Computed values

[r2SCAN+rVV10] AlAs₄In₃ [P4̄3m], silver-on-indium substitution, atomically ordered alloy: Bader charge of the Ag atom (defect charge -1) = 0.11 e, Bader charge of the Ag atom (defect charge -2) = 0.07 e
[r2SCAN] cubic La₂O₃, silver interstitial defect (remark: this charge state isn't settled): Bader charge of the Ag atom (defect charge +3) = 0.99 e, Bader charge of the Ag atom (defect charge -2) = -0.72 e